{"compound": "In6P5As", "space_group": "C222", "system": "+2.4% biaxial strain in the (001) plane, other dimensions held", "method": "r2SCAN+D3(BJ)", "electron effective mass [m_e]": 0.04}
{"compound": "AlGa₃O₆ (aluminum gallium oxide)", "space_group": "R3, no. 146", "system": "(0001) plane strained biaxially by -1.5%", "method": "DFT (LDA)", "electron effective mass [m_e]": 0.30}
{"compound": "elpasolite Cs2LiYCl6", "space_group": "Fm-3m", "method": "DFT (LDA)", "electron effective mass [m_e]": 1.20}
{"compound": "ScZnInO₄ (scandium zinc indium oxide)", "space_group": "R3m, no. 160", "method": "DFT-PBEsol", "electron effective mass [m_e]": 0.26}
{"compound": "LuAlO₃ (lutetium aluminum oxide)", "space_group": "R3c, no. 161", "method": "WC", "electron effective mass [m_e]": 0.38}
{"compound": "Ga₃AlP₃As", "space_group": "Cm, no. 8", "system": "(001) plane strained biaxially by +3%", "method": "DFT-PBE", "electron effective mass [m_e]": 0.09}
{"compound": "ZrPN₃", "space_group": "Amm2, no. 38", "method": "DFT-r2SCAN", "electron effective mass [m_e]": 0.59}
{"compound": "Cs₂SnPbCl₃Br₃", "space_group": "Pm, no. 6", "system": "at a pressure of 3 GPa", "method": "LAK", "electron effective mass [m_e]": 0.22}
{"compound": "Pb₂SbCl", "space_group": "P3m1, no. 156", "method": "DFT-PBEsol", "electron effective mass [m_e]": 0.32}
{"compound": "AlB3P4", "space_group": "Amm2", "method": "DFT-r2SCAN", "electron effective mass [m_e]": 0.32}
{"compound": "KAgB2H8", "space_group": "P3m1", "method": "DFT-PBEsol", "electron effective mass [m_e]": 0.75}
{"compound": "Ga₄TeSe₃", "space_group": "P3m1, no. 156", "system": "+0.5% axial strain in the [0001] direction", "method": "r2SCAN+D3(BJ)", "electron effective mass [m_e]": 0.12}
{"compound": "cubic perovskite AgTaO₃", "system": "(001) plane strained biaxially by -1%", "method": "DFT-PBE", "electron effective mass [m_e]": 0.33}
{"compound": "TlReS₄ (thallium rhenium sulfide)", "space_group": "I4₁/amd, no. 141", "system": "at a pressure of 2 GPa", "method": "revTPSS", "electron effective mass [m_e]": 0.60}
{"compound": "W₂MoS₃Se₃", "system": "free-standing 2D crystal, strained +2% along both in-plane axes", "method": "DFT-PBEsol", "electron effective mass [m_e]": 0.38}
{"compound": "CdHgS2", "space_group": "P-4m2", "method": "DFT-PBE", "electron effective mass [m_e]": 0.04}
{"compound": "Zn₄SiS₆", "space_group": "Cc, no. 9", "method": "AM05", "electron effective mass [m_e]": 0.24}
{"compound": "gamma-Si3N4", "space_group": "Fd-3m", "system": "at 16 GPa", "method": "GFN1-xTB (tight binding)", "electron effective mass [m_e]": 1.10, "experiment": "Si3N4 (amorphous): electron mass = 0.5 m_e (film, approximate value)"}
{"compound": "KInClBr", "space_group": "Amm2, no. 38", "method": "r2SCAN+rVV10", "electron effective mass [m_e]": 0.36}
{"compound": "Mg2Zn2SeTe3", "space_group": "Pm", "method": "DFT-PBEsol", "electron effective mass [m_e]": 0.11}
{"compound": "27R-SiC", "space_group": "R3m, no. 160", "system": "(0001) plane strained biaxially by +2%", "method": "DFT-r2SCAN", "electron effective mass [m_e]": 0.38, "experiment": "unstrained SiC (phase not stated): electron mass = 0.6 m_e (mean value)"}
{"compound": "Pb2HgI6", "space_group": "P3m1", "method": "DFT (LDA)", "electron effective mass [m_e]": 0.72}
{"compound": "TiSi2C3", "space_group": "P63mc", "method": "PBEsol+SOC", "electron effective mass [m_e]": 0.92}
{"compound": "Cs2NaBiI6", "space_group": "Fm-3m", "method": "DFT-PBE", "electron effective mass [m_e]": 0.33}